First-principles data

CdHg2Zn3S6 (P3m1), Bi substituting for Zn (site 1 of 3), 1 in 12 | SevenNet-0 (machine-learned potential) | substitutional energy: 1.38 eV